Simulation summary

According to harmonic transition-state theory on RPBE//rev-vdW-DF2, the cleavage of CH3 from Si(CH3)2(OC(CH3)(CHC(CH3)(O))) to form Si(CH3)(OC(CH3)(CHC(CH3)(O))) on Cu(111) (reactant and both products adsorbed) has a log10(kf/s⁻¹) at 200 °C of -1.0, a log10(kf/s⁻¹) at 300 °C of 1.5, a log10(kf/s⁻¹) at 400 °C of 3.3 and a log10 kb (s⁻¹ per site, unit coverages) at 300 °C of 9.5. At the DFT (r2SCAN) level, the Ge3≡Ge• center with its central Ge replaced by N near the interface between SiO2 and Ge(001) (1.0 Å into the Ge from interface 2) (remark: one site in one model; not checked against measurements) shows a passivation reaction energy (negative if exothermic) exchanging atoms with N2 molecules and Ge (Fermi level at mid-gap of Ge) of 1.00 eV. According to DFT (r2SCAN), an In atom (with a share of the trapped electrons; neighbours O at 2.15, 2.17, 2.24 and 2.49 Å; nearest metal Zn at 2.72 Å; 3.1 Å from the defect) at interstitial H (charge -1; as a hydroxyl; nearest metals Zn at 2.4 Å, Zn at 2.4 Å, In at 2.6 Å, In at 2.7 Å and Ga at 3.1 Å) in amorphous In-Ga-Zn-O (In:Ga:Zn = 5:1:6) (remark: such values missed their lab check, which had only other elements; a learned potential made the glass; it may ionize in a larger cell; metals trap two of the electrons, and in HSE06 such forms are almost never as stable as charge +1) has a ¹¹⁵In C_Q of -310 MHz and an electric field gradient asymmetry parameter of 0.76. At the DFT (PBEsol) level, polar orthorhombic (Pca21) Hf0.5Zr0.5O2 with Sr on 3.12% of the cation sites and W on 3.12% of the cation sites (stress-free, one quasi-random Hf15Zr15SrWO64 cell, uniform polarization reversal with oxygen crossing the cation planes, through Pbcm) (remark: not checked against measurements) shows an energy barrier for polarization reversal of 144.0 meV per formula unit, a ΔE between final and initial polarization states, E_final − E_initial, with dopants kept on their original sites of 1.9 meV per formula unit and a switched charge density along c divided by two (Ps) of 67.6 μC/cm². At the harmonic transition-state theory on optB88-vdW//rev-vdW-DF2 level, the reaction Ir(CH2CHCHCH2)(Cp)* + O* → Ir(CH2CHCCH2)(Cp)* + OH* on Ir(211) precovered with 7.7 O per nm² (1.82 nm² cell) (remark: the same calculation in rev-vdW-DF2 missed its lab check on clean surfaces' barriers; may be too fast, as any rise to the separated fragments isn't counted) shows a log10 k_fwd (s⁻¹ per site, unit coverages) at 200 °C of 1.1, a log10 k_fwd (s⁻¹ per site, unit coverages) at 300 °C of 3.3 and a log10 k_fwd (s⁻¹ per site, unit coverages) at 400 °C of 4.8. At the DFT (r2SCAN) level, a •N≡Si2Ga center near the Si3N4 interface with polar GaN surfaces (1.4 Å into the amorphous Si3N4 from interface 1, the Ga face, (0001), of GaN against Si3N4) (remark: one site in one model; shallow levels aren't counted; the carrier is trapped on other atoms nearby) shows an equilibrium charge state with EF = E_VBM of GaN of 0.00 e and an equilibrium charge state with EF at the conduction band edge of GaN of -1 e. At the hybrid DFT (HSE06) level, interstitial O near the interface of amorphous SiO2 on amorphous InGaZnO4 (model 2) (4.0 Å into the amorphous InGaZnO4 from interface 2, bonded to 2 In + 1 Zn at charge +1, bonded to 2 In + 1 Zn at charge -2) (remark: one site in one model; the defect moves or rebonds away from this site; its depth differs with its charge; this method missed its lab check) shows a Fermi-contact term A_iso for O-17, atom of highest spin density, q = -1 of -80.8 MHz. According to r²SCAN+rVV10//rev-vdW-DF2, CH2CHCH2-precovered Ru(0001) (2.9 CH2CHCH2 per nm²) with adsorbed CH3CH2I (1.02 nm² cell) (remark: the same calculation in rev-vdW-DF2 missed its lab check on clean surfaces) has an adsorption energy E_ads (negative = bound) of -1.33 eV and a change in E_ads with respect to the pristine surface (positive = less strongly bound) of 0.31 eV. According to r²SCAN ΔSCF on r²SCAN+rVV10 geometries, a surface Al atom (bonded to 5 O, and to Cl of the adsorbate; 1.6 Å below the adsorbate-free surface's top heavy atom) beside reacted SiH2Cl2 (split into ClH2Si (on O) and Cl (on Al)) on hydroxyl-terminated alpha-Al2O3(1-102) with 4.1 terminal and 4.1 bridging OH groups per square nanometer (coverage 0.82 per nm²) (remark: its lab check passed, but had no case like this; other products may be lower) has an Al 2p3/2 binding energy shift relative to the substrate peak of 0.32 eV, an initial-state Al 2p3/2 chemical shift referenced to the substrate signal of 0.26 eV and a final-state contribution to the Al 2p3/2 core-level shift relative to the substrate peak of 0.06 eV. At the DFT (r2SCAN) level, Au on Ti's site in rutile TiO2 in P42/mnm (net spin 1 μB at charge 0 and 0 μB at charge -1, in a metastable form at charge 0 and -1) (remark: one charge is never the lowest (negative U); depends on the cell's size; a lower state was found) shows a mass-weighted atomic displacement between the relaxed 0 and -1 charge states of 2.18 amu^½ Å and a max. atomic displacement, 0/-1 of 0.25 Å. At the HSE06 ΔSCF on r²SCAN+rVV10 geometries level, a C atom (in a molecule with no bond to the surface; bonded to 3 H and N; one of 4 alike) of intact adsorbed tetramethylethylenediamine on α-cristobalite SiO2(101) surface with 4.9 single silanol groups per nm² (coverage 0.61 per nm²) (remark: its lab check passed, but had no case like this) shows a C 1s binding energy (referenced to the vacuum level of the adsorbate-free surface, calibrated to one measured line) of 291.81 eV. According to RPBE on r²SCAN geometries, La migration by the vacancy mechanism in VN in P-6m2 (on V's site, paired with a vacancy of V) (remark: the same calculation in r2SCAN missed its lab check; a structure wasn't relaxed in its final electronic state) has an activation energy of diffusion at a fixed vacancy concentration of 1.17 eV. According to HSE06 on r²SCAN geometries, BeTe in F-43m, cubic (in tension along [111], other stresses relaxed) (remark: on a coarse k-mesh that may miss the band edges) has an Eg at σ_max(r2SCAN) of 2.61 eV. According to rev-vdW-DF2, an ordered monolayer of C6H6O (R-OH → RO* + ½ H2, R = phenyl) on bare RuAl(110) (3.99 molecules per nm², 2 per cell) (remark: r2SCAN+rVV10's magnetism here may be an artefact) has an average number of bonds to the surface of 4 per molecule, an average O(molecule)–Al(surface) bond distance of 1.90 Å, an average O(molecule)–Ru(surface) bond distance of 2.26 Å and an average C(molecule)–Ru(surface) bond distance of 2.51 Å. At the DD-r²SCAN + one-dimensional multiphonon theory with HSE06 coupling level, a boron-for-gallium substitution complexed with a lithium-for-gallium substitution in wurtzite GaN in P63mc, hexagonal (net spin 1 μB at charge +1 and 0 μB at charge 0, in a metastable form at charge +1) (remark: the same atoms are lower as another defect; from an extrapolated curve; such values missed their lab check badly, and real capture can be far faster) shows a direct multiphonon-emission cross section for valence-band hole capture at 300 K, q = 0 of 2.3e-15 cm². According to DD-PBE0 on HSE06 geometries, an aluminum-for-hafnium substitution complexed with a fluorine-for-oxygen substitution in ordered Hf0.5Zr0.5O2 in Pc, monoclinic (polar orthorhombic phase, Hf and Zr in alternate (001) planes, charge -1, spin 1/2, on the O site with 2 Hf and 1 Zr at a mean 2.11 Å, about C1 symmetry, nucleus: Zr with 6 O at 2.05 to 2.25 Å and 1 F at 2.56 Å, with the most spin) (remark: hardly checked against measurements for such a metal; the orbital term is left out, and may be large; the isotropic part lacks core polarization) has a ⁹¹Zr dipolar hyperfine term T (A∥ = a_iso + 2T) of -16.4 MHz.